Simulation summary

- SnMgO2 (P4mm), under 4 GPa: HSE06@PBE calculated E_gap 1.7 eV
- cubic Laves phase CaRh2, under 2.5 GPa: WC calculated E_gap 0.0 eV; vs experiment: CaRh2 (C15, Fd-3m) at ambient pressure: band gap 0 eV (a metal, no gap)
- In2GaSe3 (C2/m), -1.5% isotropic strain within the (001) plane: PBE+D3(BJ) cell volume per atom 25 A^3/atom
- CdZnSe2 (R3m), +2% biaxial strain in the (0001) plane: DFT (PBEsol) strain-induced change in total energy 5.628 meV/atom, half-trace of the in-plane stress tensor (compression negative) 1.932 GPa
- FeIr2Ni (P4/mmm): DFT (r2SCAN) (remark: not the ground state; doubtful) average DOS within approximately ±0.2 eV of the Fermi level 1.090 states/eV per atom, mean Fermi velocity ⟨vF⟩ 3.610 10⁵ m/s, spin polarisation in the vicinity of the Fermi level -9.75 %, largest single-site spin moment (m_max) 2.866 μB
- K2ClBr (P4/mmm), at 4.5 GPa: PBE+D3 wavenumber of the lowest-lying optical phonon at the Brillouin zone centre (negative if imaginary) 27.25 cm⁻¹, direction-averaged optical dielectric constant 2.623, directionally averaged long-wavelength refractive index 1.620, birefringence Δn (ne − no) -0.003
- PbZnSeTe (P3m1): DFT (PBE) hole eff. mass (directional harmonic avg.) 0.495 m_e
- Mn2Ni4PbGa (R-3m): MACE-MPA-0 (machine-learned potential) (remark: without LO-TO splitting) highest phonon wavenumber at q = 0 (without LO–TO splitting) 238 cm⁻¹